Relaxed structures from a DFT study of these cases:
- C on Si's site with added F near the interface of nitrided SiO2 on the polar faces of 4H-SiC
- C on Si's site near the interface of nitrided SiO2 on the polar faces of 4H-SiC

They can include metastable forms and reference structures, such as a clean host or a free molecule. Learned potentials proposed many of the starting structures, and made any amorphous part.

A periodic cell (C84FH3N13O62Si121, charge +1), relaxed in HSE06:
284
Lattice="11.0972 0 0 -0.4268 11.089 0 -0.4669 -0.38 26.8402" pbc="T T T"
C 7.985 0.707 0.548
C 2.025 2.067 0.728
C 3.284 7.296 0.695
C 0.2 7.952 0.684
C 10.125 2.946 0.812
C 6.333 6.525 0.761
N 5.002 1.384 0.938
C 1.211 5.067 0.877
N 8.367 8.792 0.901
N 5.401 9.572 0.881
N 10.538 10.975 0.91
N 7.09 3.616 0.988
N 4.19 4.292 0.991
N 9.242 5.831 1.026
N 2.446 10.255 0.954
Si 9.724 1.14 1.311
Si 5.022 7.86 1.292
Si 1.988 8.555 1.331
Si 10.039 9.293 1.298
Si 7.099 10.014 1.259
Si 1.572 0.329 1.362
Si 6.678 1.909 1.354
Si 3.756 2.597 1.369
Si 0.761 3.34 1.431
Si 8.77 4.143 1.441
Si 5.838 4.786 1.446
Si 2.942 5.524 1.433
Si 8.041 7.083 1.414
Si 4.136 10.764 1.367
Si -0.165 6.256 1.473
C 9.674 1.14 3.215
C 6.704 1.864 3.248
C 4.987 7.78 3.208
C 1.988 8.5 3.229
C 10.117 9.243 3.211
C 7.122 10.035 3.191
C 1.572 0.385 3.251
C 3.709 2.601 3.264
C 0.741 3.344 3.297
C 8.824 4.096 3.309
C 5.85 4.837 3.315
C 2.878 5.572 3.303
C -0.126 6.295 3.325
C 7.971 7.064 3.29
C 4.139 10.739 3.253
Si 8.83 10.492 3.84
Si 6.273 0.148 3.875
Si 3.286 0.878 3.876
Si 0.29 1.615 3.867
Si 8.399 2.361 3.886
Si 5.422 3.097 3.899
Si 2.449 3.838 3.911
Si 10.54 4.569 3.92
Si 7.549 5.337 3.927
Si 4.577 6.071 3.911
Si 1.585 6.792 3.905
Si 9.682 7.543 3.904
Si 6.691 8.306 3.863
Si 3.704 9.012 3.859
Si 0.714 9.739 3.856
C 0.717 9.735 5.749
C 6.273 0.147 5.78
C 3.291 0.884 5.766
C 0.287 1.619 5.754
C 8.401 2.361 5.782
C 5.427 3.102 5.793
C 2.442 3.843 5.799
C 10.539 4.577 5.802
C 7.547 5.334 5.812
C 4.571 6.072 5.803
C 1.58 6.794 5.798
C 9.678 7.539 5.793
C 6.686 8.291 5.776
C 3.703 9.012 5.77
C 8.827 10.486 5.75
Si 1.574 0.377 6.32
Si 9.679 1.12 6.367
Si 6.701 1.867 6.411
Si 3.723 2.607 6.393
Si 0.726 3.343 6.384
Si 8.823 4.093 6.399
Si 5.842 4.833 6.423
Si 2.868 5.572 6.415
Si -0.135 6.309 6.405
Si 7.968 7.06 6.417
Si 4.985 7.794 6.416
Si 1.999 8.518 6.396
Si 10.108 9.26 6.385
Si 7.12 10.006 6.402
Si 4.138 10.739 6.387
C 1.577 0.374 8.176
C 9.681 1.117 8.252
C 6.701 1.87 8.31
C 3.725 2.61 8.286
C 0.725 3.343 8.274
C 8.818 4.098 8.277
C 5.833 4.831 8.32
C 2.866 5.574 8.305
C -0.139 6.312 8.29
C 7.971 7.059 8.318
C 4.979 7.792 8.315
C 1.994 8.519 8.301
C 10.11 9.263 8.285
C 7.115 10.005 8.307
C 4.136 10.742 8.293
Si -0.114 -0.096 8.828
Si 2.017 2.076 8.797
Si 10.084 2.848 8.849
Si 7.988 0.637 8.928
Si 4.993 1.376 8.932
Si 7.121 3.604 8.931
Si 1.154 5.091 8.891
Si 9.257 5.816 8.926
Si 6.258 6.561 8.946
Si 0.284 8.028 8.934
Si 8.406 8.789 8.936
Si 5.404 9.51 8.947
Si 2.417 10.253 8.851
Si 4.126 4.333 8.95
Si 3.274 7.298 8.956
C 0.114 -0.031 10.741
C 1.981 1.843 10.69
C 10.075 2.85 10.704
C 8.043 0.64 10.832
C 5.008 1.38 10.838
C 7.129 3.61 10.826
C 1.156 5.049 10.762
C 9.26 5.814 10.828
C 6.254 6.567 10.845
C 0.271 8.005 10.847
C 8.438 8.831 10.84
C 2.258 10.4 10.781
C 1.593 0.391 10.854
C 4.095 4.302 10.868
C 3.239 7.327 10.874
C 5.358 9.524 10.861
Si 0.719 3.249 11.156
Si 9.795 1.162 11.424
Si 6.727 1.884 11.441
Si 8.854 4.079 11.427
Si 7.991 7.074 11.435
Si 3.674 2.534 11.483
Si 5.841 4.823 11.476
Si 2.818 5.556 11.495
Si -0.129 6.262 11.479
Si 4.96 7.778 11.504
Si 1.921 8.568 11.496
Si 10.189 9.317 11.474
Si 7.109 10.027 11.459
Si 4.068 10.788 11.476
F 1.531 0.251 12.711
C 0.765 3.244 12.897
C 9.763 1.172 13.331
C 6.691 1.893 13.31
C 8.907 4.058 13.339
C 7.995 7.075 13.3
C 7.105 10.025 13.345
C 3.664 2.589 13.422
C 5.893 4.839 13.382
C 2.814 5.516 13.425
C -0.131 6.26 13.42
C 4.952 7.739 13.425
C 1.936 8.534 13.406
C 10.143 9.338 13.412
C 4.085 10.739 13.4
Si 8.422 2.361 13.91
Si 2.207 3.756 13.905
Si -0.371 4.407 13.865
Si 7.657 5.338 13.911
Si 8.814 10.561 13.947
Si 6.259 0.178 13.961
Si 5.435 3.137 14.002
Si 9.674 7.588 13.966
Si 6.691 8.277 13.973
Si 3.659 8.987 13.969
Si 0.305 1.907 14.101
Si 4.545 5.971 14.056
Si 1.551 6.731 14.098
C 1.555 0.448 14.179
Si 3.382 0.919 14.232
Si 0.692 9.691 14.301
C 0.692 3.438 15.217
O 8.455 2.188 15.547
O 7.935 5.44 15.523
H 6.713 8.274 15.452
O 3.452 8.899 15.588
O 8.61 10.738 15.582
N 6.371 0.433 15.7
O 4.538 5.673 15.689
N 9.514 7.74 15.684
O 3.765 1.012 15.809
N 5.452 3.139 15.758
N 1.607 6.722 15.881
N 0.735 9.311 15.986
Si 7.994 0.759 16.197
H 0.654 3.48 16.301
Si 5.205 1.523 16.375
Si 8.972 6.284 16.433
Si 2.145 8.327 16.37
Si 5.021 4.513 16.743
O 10.324 5.391 16.712
Si 10.451 8.682 16.802
Si 0.585 6.173 17.211
O 6.11 5.197 17.727
O 8.215 6.76 17.743
O 7.973 0.88 17.771
O 3.922 3.914 17.815
O -0.007 7.575 17.8
O 2.645 8.248 17.874
O 9.73 9.614 17.898
O 5.094 1.605 17.985
Si 6.878 6.359 18.542
O 1.148 5.572 18.629
O 5.974 7.69 18.696
O 0.321 0.594 18.785
Si 4.041 2.593 18.768
O 2.601 1.88 18.882
Si 10.022 10.459 19.244
Si 7.643 0.403 19.276
O 2.073 10.327 19.31
O 6.064 10.344 19.306
Si 2.5 8.774 19.384
Si 1.771 0.668 19.514
O 9.033 -0.188 19.805
Si 5.565 8.85 19.75
O 7.446 5.815 19.94
Si 0.686 6.32 20.045
O 3.978 8.775 20.02
O 7.395 1.742 20.134
O 10.148 6.186 20.14
O 1.455 7.771 20.117
O 4.57 2.852 20.257
O -0.369 9.811 20.584
Si 8.804 5.506 20.767
O 8.915 3.881 20.863
O 1.485 0.833 21.111
O 6.271 8.469 21.14
Si 7.9 2.709 21.343
O 1.189 5.606 21.413
Si 5.11 2.636 21.762
Si 0.236 10.7 21.824
O 6.534 3.395 21.897
O 5.421 1.092 22.162
O 8.564 6.117 22.232
O 7.666 10.403 22.173
O 8.619 1.838 22.503
Si 6.645 9.211 22.507
O 10.563 0.135 22.749
O 3.986 3.136 22.787
O 1.267 9.934 22.808
Si 9 0.347 23.003
Si 1.288 5.765 23.014
O 5.348 9.83 23.232
Si 5.294 0.243 23.534
Si 7.727 6.599 23.503
O 2.335 6.912 23.453
O 7.34 8.15 23.459
O 1.827 4.368 23.585
O 6.394 5.702 23.688
O -0.101 6.12 23.748
O 3.741 0.208 23.895
Si 3.186 3.671 24.069
Si 2.041 10.364 24.17
O 8.654 0.032 24.571
O 4.578 7.323 24.685
O 6.16 0.867 24.773
O 4.195 4.691 24.809
Si 5.289 5.873 24.84
O 8.635 6.528 24.817
Si 2.983 7.523 24.791
O 2.549 9.051 24.935
O 1.517 0.143 25.138
O 2.658 2.538 25.095
Si 10.124 6.053 25.105
O -0.047 2.172 25.228
O 8.277 2.375 25.363
Si 7.617 0.871 25.508
O 9.985 4.477 25.489
Si 1.428 1.661 25.691
Si 9.738 2.919 25.834
O 2.539 6.713 26.135
O -0.298 7.146 26.135
O 6.11 5.891 26.225
H 0.786 4.695 26.628

A periodic cell (C84FH3N13O62Si121, net moment 1 μB), relaxed in HSE06:
284
Lattice="11.0972 0 0 -0.4268 11.089 0 -0.4669 -0.38 26.8402" pbc="T T T"
C 7.986 0.706 0.548
C 2.025 2.066 0.728
C 3.284 7.296 0.696
C 0.2 7.951 0.685
C 10.125 2.946 0.813
C 6.332 6.526 0.762
N 5.002 1.383 0.936
C 1.211 5.066 0.876
N 8.367 8.791 0.9
N 5.401 9.571 0.881
N 10.539 10.975 0.909
N 7.09 3.616 0.985
N 4.19 4.292 0.989
N 9.242 5.831 1.023
N 2.446 10.254 0.953
Si 9.724 1.139 1.316
Si 5.021 7.86 1.298
Si 1.988 8.555 1.336
Si 10.039 9.292 1.303
Si 7.098 10.012 1.264
Si 1.572 0.328 1.367
Si 6.678 1.909 1.357
Si 3.756 2.596 1.373
Si 0.761 3.34 1.435
Si 8.769 4.143 1.444
Si 5.837 4.785 1.449
Si 2.942 5.523 1.436
Si 8.04 7.083 1.417
Si 4.135 10.763 1.371
Si -0.166 6.256 1.475
C 9.675 1.139 3.215
C 6.705 1.863 3.245
C 4.987 7.779 3.209
C 1.987 8.5 3.229
C 10.117 9.242 3.211
C 7.122 10.035 3.19
C 1.572 0.384 3.251
C 3.709 2.6 3.264
C 0.741 3.343 3.297
C 8.823 4.095 3.308
C 5.85 4.837 3.313
C 2.878 5.571 3.301
C -0.127 6.294 3.323
C 7.971 7.063 3.289
C 4.138 10.739 3.253
Si 8.83 10.492 3.845
Si 6.273 0.148 3.879
Si 3.285 0.877 3.883
Si 0.291 1.613 3.875
Si 8.399 2.36 3.891
Si 5.423 3.097 3.902
Si 2.449 3.837 3.915
Si 10.539 4.568 3.924
Si 7.549 5.336 3.931
Si 4.577 6.07 3.915
Si 1.584 6.79 3.909
Si 9.682 7.542 3.908
Si 6.691 8.306 3.868
Si 3.703 9.012 3.864
Si 0.714 9.74 3.863
C 8.826 10.485 5.75
C 6.273 0.146 5.778
C 3.289 0.882 5.768
C 0.288 1.616 5.757
C 8.401 2.359 5.781
C 5.429 3.101 5.79
C 2.442 3.842 5.796
C 10.538 4.576 5.8
C 7.547 5.333 5.812
C 4.571 6.071 5.802
C 1.579 6.792 5.795
C 9.678 7.538 5.792
C 6.686 8.291 5.776
C 3.703 9.011 5.769
C 0.717 9.735 5.751
Si 1.574 0.376 6.343
Si 9.68 1.119 6.377
Si 6.7 1.866 6.418
Si 3.725 2.607 6.398
Si 0.726 3.342 6.392
Si 8.824 4.091 6.406
Si 5.842 4.831 6.428
Si 2.867 5.569 6.42
Si -0.135 6.307 6.41
Si 7.969 7.059 6.422
Si 4.984 7.794 6.421
Si 1.998 8.515 6.402
Si 10.108 9.259 6.393
Si 7.12 10.006 6.408
Si 4.139 10.739 6.395
C 1.577 0.369 8.195
C 9.68 1.114 8.252
C 6.699 1.868 8.312
C 3.729 2.611 8.275
C 0.726 3.342 8.268
C 8.819 4.096 8.279
C 5.833 4.83 8.32
C 2.865 5.571 8.304
C -0.139 6.311 8.29
C 7.97 7.058 8.317
C 4.979 7.792 8.315
C 1.994 8.514 8.293
C 10.109 9.261 8.281
C 7.115 10.005 8.307
C 4.137 10.74 8.287
Si 2.024 2.074 8.816
Si -0.114 -0.099 8.857
Si 7.989 0.638 8.934
Si 4.987 1.374 8.939
Si 10.089 2.844 8.856
Si 7.121 3.601 8.936
Si 1.152 5.087 8.895
Si 9.257 5.814 8.93
Si 6.257 6.56 8.948
Si 0.284 8.03 8.937
Si 8.407 8.789 8.94
Si 2.419 10.247 8.871
Si 4.125 4.327 8.953
Si 3.271 7.296 8.957
Si 5.401 9.513 8.952
C 0.074 -0.046 10.737
C 1.993 1.88 10.663
C 10.079 2.847 10.707
C 8.033 0.642 10.835
C 4.995 1.379 10.845
C 7.127 3.609 10.828
C 1.154 5.053 10.763
C 9.258 5.814 10.827
C 6.253 6.565 10.844
C 0.269 8.011 10.846
C 8.431 8.827 10.841
C 2.285 10.364 10.755
C 4.096 4.304 10.869
C 3.24 7.321 10.87
C 5.359 9.524 10.864
C 1.591 0.38 11.038
Si 0.732 3.246 11.166
Si 9.793 1.153 11.432
Si 6.714 1.881 11.446
Si 8.856 4.075 11.429
Si 7.988 7.074 11.435
Si 3.652 2.538 11.491
Si 5.837 4.822 11.476
Si 2.817 5.557 11.492
Si -0.13 6.268 11.478
Si 4.957 7.778 11.502
Si 1.929 8.574 11.492
Si 10.179 9.326 11.475
Si 7.104 10.027 11.462
Si 4.054 10.78 11.486
F 1.612 0.397 12.423
C 0.753 3.249 12.905
C 9.761 1.18 13.336
C 6.684 1.896 13.315
C 8.899 4.063 13.34
C 7.992 7.078 13.3
C 7.097 10.031 13.348
C 3.648 2.591 13.438
C 5.885 4.841 13.381
C 2.807 5.527 13.42
C -0.139 6.266 13.415
C 4.948 7.744 13.422
C 1.928 8.551 13.402
C 10.14 9.347 13.409
C 4.063 10.75 13.417
Si 8.422 2.363 13.909
Si 2.195 3.765 13.909
Si -0.374 4.406 13.867
Si 7.649 5.34 13.908
Si 8.814 10.569 13.942
Si 6.242 0.182 13.966
Si 5.418 3.136 14
Si 4.537 5.977 14.049
Si 9.676 7.599 13.96
Si 6.686 8.281 13.969
Si 3.651 8.995 13.964
Si 0.331 1.887 14.117
Si 1.541 6.743 14.087
Si 3.31 0.918 14.267
Si 0.694 9.763 14.283
C 1.509 0.49 14.517
C 0.685 3.462 15.218
H 6.706 8.274 15.449
O 7.918 5.444 15.525
O 8.459 2.195 15.551
O 3.455 8.88 15.587
O 8.618 10.735 15.584
N 6.388 0.435 15.707
O 4.537 5.68 15.688
N 9.504 7.738 15.682
O 3.804 1.023 15.824
N 5.47 3.151 15.761
N 1.603 6.707 15.877
N 0.731 9.281 15.966
Si 8.009 0.762 16.191
H 0.657 3.508 16.302
Si 5.232 1.534 16.374
Si 8.962 6.285 16.426
Si 2.137 8.317 16.352
Si 5.021 4.517 16.733
O 10.306 5.388 16.722
Si 10.456 8.675 16.789
Si 0.577 6.166 17.198
O 6.1 5.202 17.735
O 8.211 6.76 17.745
O 7.994 0.883 17.77
O 3.922 3.918 17.812
O -0.012 7.567 17.799
O 2.638 8.241 17.863
O 9.74 9.61 17.896
O 5.125 1.623 17.993
Si 6.874 6.362 18.537
O 1.14 5.567 18.624
O 5.973 7.696 18.696
O 0.317 0.603 18.793
Si 4.052 2.597 18.758
O 2.614 1.876 18.882
Si 10.024 10.456 19.237
Si 7.65 0.402 19.266
O 2.065 10.324 19.303
O 6.064 10.35 19.303
Si 2.495 8.771 19.366
Si 1.774 0.67 19.505
Si 5.56 8.858 19.742
O 9.033 -0.2 19.806
O 7.439 5.822 19.942
Si 0.682 6.323 20.031
O 3.973 8.781 20.01
O 7.402 1.738 20.134
O 10.142 6.193 20.141
O 1.455 7.771 20.114
O 4.569 2.859 20.256
O -0.367 9.811 20.582
Si 8.799 5.511 20.761
O 8.913 3.885 20.858
O 1.492 0.833 21.107
O 6.261 8.478 21.137
Si 7.903 2.708 21.338
O 1.181 5.611 21.407
Si 5.111 2.636 21.756
Si 0.239 10.702 21.816
O 6.537 3.391 21.897
O 5.42 1.091 22.159
O 8.562 6.113 22.231
O 7.666 10.406 22.177
O 8.624 1.842 22.502
Si 6.642 9.214 22.503
O 10.566 0.136 22.745
O 3.99 3.134 22.788
O 1.269 9.938 22.806
Si 9.003 0.35 23.002
Si 1.284 5.768 23.005
O 5.349 9.832 23.236
Si 5.296 0.247 23.533
Si 7.726 6.599 23.5
O 2.329 6.915 23.451
O 7.337 8.149 23.451
O 1.829 4.37 23.572
O 6.393 5.702 23.688
O -0.102 6.118 23.747
O 3.743 0.211 23.897
Si 3.185 3.672 24.064
Si 2.041 10.368 24.168
O 8.658 0.035 24.57
O 4.575 7.324 24.673
O 6.165 0.87 24.77
O 4.192 4.694 24.805
Si 5.286 5.876 24.839
O 8.635 6.532 24.814
Si 2.98 7.524 24.788
O 2.549 9.053 24.93
O 1.516 0.147 25.134
O 2.653 2.542 25.09
Si 10.123 6.053 25.106
O -0.047 2.175 25.228
O 8.278 2.376 25.361
Si 7.619 0.871 25.51
O 9.981 4.477 25.486
Si 1.427 1.663 25.694
Si 9.738 2.919 25.837
O 2.541 6.717 26.133
O -0.299 7.147 26.134
O 6.105 5.898 26.222
H 0.786 4.693 26.627

A periodic cell (C84FH3N13O62Si121, charge -1), relaxed in HSE06:
284
Lattice="11.0972 0 0 -0.4268 11.089 0 -0.4669 -0.38 26.8402" pbc="T T T"
C 7.986 0.709 0.544
C 2.024 2.069 0.725
C 3.283 7.298 0.693
C 0.199 7.954 0.682
C 10.125 2.949 0.81
C 6.33 6.529 0.76
N 5.001 1.386 0.932
C 1.21 5.069 0.872
N 8.366 8.793 0.896
N 5.4 9.573 0.877
N 2.445 10.257 0.949
N 10.538 10.978 0.905
N 7.088 3.619 0.981
N 4.189 4.295 0.985
N 9.241 5.834 1.018
Si 9.723 1.141 1.316
Si 5.02 7.863 1.299
Si 1.987 8.557 1.335
Si 10.038 9.295 1.302
Si 7.097 10.015 1.264
Si 1.571 0.331 1.367
Si 6.677 1.912 1.355
Si 3.756 2.599 1.373
Si 0.761 3.343 1.434
Si 8.768 4.146 1.443
Si 5.836 4.788 1.448
Si 2.941 5.526 1.436
Si 8.039 7.085 1.417
Si 4.134 10.766 1.371
Si -0.167 6.259 1.474
C 1.571 0.387 3.247
C 9.673 1.142 3.212
C 6.704 1.866 3.241
C 4.986 7.782 3.206
C 1.986 8.502 3.225
C 10.116 9.245 3.207
C 7.121 10.038 3.186
C 4.138 10.741 3.25
C 3.708 2.603 3.26
C 0.74 3.346 3.293
C 8.822 4.098 3.304
C 5.849 4.84 3.31
C 2.877 5.574 3.298
C -0.128 6.297 3.319
C 7.969 7.066 3.286
Si 8.829 10.495 3.846
Si 6.272 0.151 3.88
Si 3.284 0.88 3.884
Si 0.29 1.616 3.876
Si 8.397 2.363 3.892
Si 5.422 3.099 3.903
Si 2.448 3.839 3.916
Si 10.538 4.572 3.924
Si 7.548 5.339 3.933
Si 4.575 6.073 3.917
Si 1.583 6.793 3.91
Si 9.68 7.545 3.909
Si 6.69 8.309 3.87
Si 3.702 9.015 3.866
Si 0.713 9.742 3.863
C 0.715 9.737 5.746
C 8.825 10.488 5.746
C 6.272 0.149 5.774
C 3.289 0.885 5.764
C 0.286 1.619 5.753
C 8.399 2.363 5.778
C 5.428 3.105 5.786
C 2.441 3.844 5.792
C 10.536 4.58 5.796
C 7.545 5.336 5.809
C 4.57 6.075 5.8
C 1.578 6.794 5.791
C 9.677 7.541 5.787
C 6.684 8.294 5.774
C 3.702 9.014 5.766
Si 1.573 0.378 6.345
Si 9.677 1.122 6.378
Si 6.698 1.869 6.423
Si 3.725 2.61 6.401
Si 0.724 3.345 6.393
Si 8.822 4.094 6.409
Si 5.84 4.834 6.433
Si 2.866 5.572 6.423
Si -0.137 6.311 6.413
Si 7.968 7.062 6.426
Si 4.983 7.798 6.426
Si 1.996 8.517 6.405
Si 10.107 9.261 6.395
Si 7.119 10.009 6.413
Si 4.138 10.742 6.399
C 1.576 0.372 8.19
C 9.677 1.118 8.245
C 6.696 1.871 8.311
C 3.73 2.614 8.27
C 0.724 3.347 8.26
C 8.816 4.099 8.276
C 5.831 4.833 8.319
C 2.865 5.573 8.3
C -0.142 6.316 8.286
C 7.968 7.061 8.316
C 4.978 7.796 8.314
C 1.992 8.516 8.287
C 10.106 9.263 8.276
C 7.113 10.008 8.306
C 4.137 10.744 8.284
Si 2.023 2.08 8.815
Si -0.118 -0.097 8.856
Si 7.987 0.641 8.941
Si 4.982 1.376 8.95
Si 10.088 2.846 8.859
Si 7.119 3.603 8.942
Si 1.151 5.091 8.897
Si 9.256 5.817 8.935
Si 0.283 8.035 8.944
Si 8.407 8.793 8.947
Si 2.42 10.248 8.873
Si 4.123 4.328 8.96
Si 6.256 6.563 8.954
Si 3.268 7.3 8.963
Si 5.399 9.518 8.961
C 0.069 -0.044 10.724
C 1.992 1.888 10.65
C 10.077 2.85 10.703
C 2.286 10.364 10.744
C 8.032 0.646 10.835
C 7.125 3.61 10.828
C 1.153 5.06 10.756
C 9.256 5.816 10.826
C 6.252 6.568 10.844
C 0.268 8.016 10.846
C 8.43 8.83 10.842
C 4.99 1.381 10.851
C 4.093 4.304 10.87
C 3.239 7.326 10.868
C 5.355 9.53 10.868
C 1.589 0.382 11.022
Si 0.731 3.251 11.171
Si 9.797 1.155 11.443
Si 8.857 4.076 11.435
Si 7.988 7.077 11.441
Si 6.711 1.882 11.455
Si 3.641 2.536 11.514
Si 5.834 4.823 11.479
Si 2.815 5.561 11.495
Si -0.129 6.273 11.483
Si 4.955 7.783 11.506
Si 1.927 8.582 11.508
Si 10.182 9.334 11.49
Si 7.102 10.032 11.471
Si 4.043 10.783 11.511
F 1.606 0.403 12.383
C 0.746 3.251 12.901
C 9.767 1.182 13.336
C 6.683 1.898 13.32
C 8.898 4.065 13.34
C 7.993 7.079 13.303
C 5.882 4.84 13.378
C 2.807 5.533 13.413
C -0.142 6.269 13.411
C 4.949 7.746 13.419
C 1.922 8.559 13.413
C 10.145 9.351 13.418
C 7.096 10.036 13.352
C 4.048 10.757 13.441
C 3.641 2.588 13.458
Si 8.433 2.36 13.908
Si 2.189 3.767 13.906
Si -0.366 4.398 13.864
Si 7.646 5.338 13.905
Si 8.825 10.574 13.94
Si 6.23 0.183 13.974
Si 5.407 3.132 13.999
Si 4.534 5.98 14.042
Si 9.683 7.607 13.962
Si 6.685 8.285 13.967
Si 3.644 8.999 13.967
Si 0.388 1.851 14.143
Si 1.537 6.748 14.08
Si 3.22 0.91 14.337
Si 0.705 9.851 14.323
C 1.484 0.512 14.622
C 0.703 3.486 15.209
H 6.703 8.274 15.447
O 7.9 5.439 15.526
O 8.473 2.199 15.552
O 3.466 8.838 15.591
O 8.627 10.726 15.586
N 6.414 0.437 15.714
O 4.541 5.684 15.684
N 9.498 7.721 15.687
N 5.496 3.162 15.762
O 3.849 1.033 15.852
N 1.608 6.664 15.877
N 0.736 9.216 15.969
Si 8.033 0.761 16.184
H 0.693 3.537 16.294
Si 2.139 8.279 16.343
Si 5.268 1.544 16.376
Si 8.956 6.27 16.422
Si 5.021 4.518 16.724
O 10.289 5.362 16.729
Si -0.628 8.643 16.791
Si 0.573 6.13 17.184
O 6.085 5.201 17.747
O 8.211 6.743 17.75
O 8.022 0.883 17.769
O 3.92 3.914 17.805
O -0.018 7.524 17.808
O 2.649 8.195 17.86
O 9.752 9.578 17.907
O 5.172 1.644 18.003
Si 6.87 6.359 18.534
O 1.134 5.535 18.623
Si 4.064 2.592 18.743
O 5.976 7.698 18.696
O 0.309 0.598 18.806
O 2.636 1.853 18.875
Si 10.025 10.44 19.233
Si 7.66 0.397 19.253
Si 2.496 8.751 19.346
O 2.053 10.299 19.28
O 6.064 10.352 19.298
Si 1.78 0.653 19.483
Si 5.557 8.861 19.733
O 9.031 -0.221 19.808
O 7.428 5.825 19.95
Si 0.677 6.314 20.011
O 3.971 8.783 20.005
O 7.41 1.726 20.136
O 10.137 6.19 20.142
O 1.46 7.756 20.111
O 4.562 2.865 20.253
O -0.369 9.8 20.588
Si 8.794 5.509 20.754
O 8.91 3.882 20.855
O 1.514 0.815 21.095
O 6.257 8.485 21.133
Si 7.904 2.703 21.332
O 1.171 5.606 21.399
Si 5.107 2.634 21.745
Si 0.247 10.698 21.806
O 6.536 3.382 21.895
O 5.412 1.088 22.154
O 8.562 6.103 22.232
O 7.674 10.403 22.185
O 8.627 1.843 22.503
Si 6.644 9.215 22.498
O 10.577 0.145 22.738
O 3.994 3.132 22.788
O 1.268 9.936 22.81
Si 9.013 0.352 22.999
Si 1.279 5.768 22.993
O 5.353 9.833 23.237
O 2.324 6.914 23.446
O 7.332 8.144 23.446
Si 5.297 0.247 23.529
Si 7.725 6.595 23.495
O 1.829 4.372 23.566
O 6.392 5.698 23.688
O -0.103 6.118 23.745
O 3.747 0.209 23.904
Si 3.183 3.673 24.058
Si 2.041 10.368 24.168
O 8.669 0.041 24.571
O 4.57 7.324 24.663
O 6.17 0.872 24.763
O 4.189 4.696 24.802
Si 5.283 5.877 24.836
O 8.633 6.533 24.811
Si 2.975 7.523 24.783
O 2.546 9.052 24.93
O 1.517 0.148 25.134
O 2.651 2.544 25.085
Si 10.121 6.055 25.102
O -0.048 2.177 25.226
O 8.277 2.38 25.359
Si 7.624 0.873 25.507
O 9.98 4.479 25.482
Si 1.426 1.665 25.693
Si 9.738 2.922 25.837
O 2.542 6.716 26.129
O -0.301 7.15 26.129
O 6.1 5.903 26.219
H 0.786 4.696 26.624
